Crystal & Method & E$_{ad}$ of O at 1/4 ML coverage [eV] & Differential O chemisorption energy (1/4 → 1/2 ML) [eV] & Differential O chemisorption energy (1/2 → 1 ML) [eV] & Work function change at 1/4 ML [eV] & Perpendicular O–substrate stretch at θ = 1/4 ML [cm^-1] & Energy cost of switching the first and second atomic layers with O on the surface [eV/atom] \\
\hline
oxygen adsorbed on Ir(111) strained by -3% & the mean of r²SCAN and BEEF-vdW & -1.42 & -1.10 & 0.198 & 0.33 & 523 & 0.00 \\